Crystal & Symmetry & Functional & Remark & Debye temperature derived from elastic moduli [K] & lab value \\
\hline
tetragonal MoPt & P4/mmm & r2SCAN & - & 413.8 & - \\
tetragonal B$_2$CSe & I-42d & PBEsol & - & 946.1 & - \\
rhombohedral NaLiSn$_2$Br$_6$ & R3 & PBEsol & - & 119.7 & - \\
monoclinic Sc$_3$S$_4$ & C2/m & PBEsol & - & 482.5 & - \\
NiAg2 & I4/mmm & HSE06 & - & 231.7 & - \\
monoclinic Cs$_3$RbCu$_2$As$_2$ & Pm & PBEsol & - & 122.2 & - \\
Cr2In & I4/mmm & HSE06 & - & 493.9 & - \\
tetragonal Li$_2$CaTiO$_4$ & I-42m & PBEsol & - & 487.1 & - \\
hcp Ca & - & PET-OMAD-S (machine-learned potential) & - & 213.3 & Ca (fcc, Fm-3m): Debye temperature = 230 K (298 K, calorimetric) \\
orthorhombic NiBiSe & Pmn2$_1$ & PBEsol & - & 244.2 & - \\
PtPdRu2O8 & Immm, no. 71 & SevenNet-0 (machine-learned potential) & - & 390.7 & - \\
tetragonal NbPt & P4/nmm & HSE06 & - & 261.9 & - \\
monoclinic Ca$_2$Nb$_2$O$_7$ & C2/m & r2SCAN & - & 387.7 & - \\
tetragonal BaCu$_2$SiS$_4$ & I-42m & LDA & - & 267.7 & - \\
monoclinic SrPb$_5$Se$_6$ & C2/m & PBEsol & - & 206.9 & - \\
NbLuS4 & C2/c, no. 15 & PBEsol & - & 316.0 & - \\
orthorhombic Mn$_2$GeSe$_4$ & Cmmm & HSE06 & not the ground state & 286.0 & - \\
trigonal SrMg$_5$P$_4$ & P-3m1 & PBEsol & - & 433.8 & - \\
orthorhombic RbH$_2$SeI & Pmma & PBEsol & - & 106.2 & - \\
rhombohedral NaLiTiTeO$_6$ & R3 & MACE-MPA-0 (machine-learned potential) & - & 398.2 & - \\
Ba2SrSnO & P4/mmm & SevenNet-0 (machine-learned potential) & - & 196.8 & - \\
monoclinic Na$_2$YScS$_4$ & P2/m & MACE-MPA-0 (machine-learned potential) & - & 361.1 & - \\
BaAs2Bi & C2/m & r2SCAN & - & 164.8 & - \\
InAu2Bi & Pmmn & r2SCAN & - & 141.0 & - \\
rhombohedral TlKF$_2$ & R-3m & PBEsol+D3(BJ) & - & 209.4 & - \\
SrMgSe2 & R3m & PBEsol & - & 288.3 & - \\
CdSnSe & P3m1 & HSE06 & - & 184.7 & - \\
trigonal Ba$_2$CaBi$_2$ & P-3m1 & PBEsol & - & 121.1 & - \\
orthorhombic ReNi$_2$ & Cmcm & PBEsol & - & 420.7 & - \\
orthorhombic MgCrO$_4$ & Cmcm & PBEsol & - & 532.1 & - \\
tetragonal Mg$_4$CdTe$_5$ & I-4m2 & PBEsol & - & 176.5 & - \\
rhombohedral Hf$_2$InN & R3m & PBEsol & - & 360.6 & - \\